First-principles data

[r²SCAN+U+rVV10] GeW2O7 (P2/c, no. 13): magnetization M = 0.00 μB per atom
[r²SCAN] HfVFeC (I4mm): magnetization M = 0.17 μB per atom
[r²SCAN] HgAu3V10Nb2 (Pmmm, no. 47): magnetization M = 0.00 μB per atom
[r²SCAN] IrHfPtO6 (Pmn21, no. 31) (remark: the magnetic order is undecided): magnetization M = 0.11 μB per atom
[r²SCAN] NiCrSi2 (Pnma, no. 62): magnetization M = 0.00 μB per atom
[r²SCAN+rVV10] Li(CF4)2(PF6) (R3): magnetization M = 0.00 μB per atom
[r²SCAN] Fe2MnY3C6 (Amm2, no. 38): magnetization M = 0.51 μB per atom
[r²SCAN+rVV10] BiSc2 (P4/nmm, no. 129) (remark: the magnetic order is undecided): magnetization M = 0.15 μB per atom